First-principles data

Compound & Symmetry & Case & Theory & Result \\
\hline
ScInSi$_2$O$_7$ & C2, monoclinic & - & PBE0 & theoretical band gap 6.3 eV \\
NbSnSe4 & - & sheet & WC & near-Fermi-level density of states (DOS, window half-width ≈ 0.2 eV) 0.435 states/eV per atom \\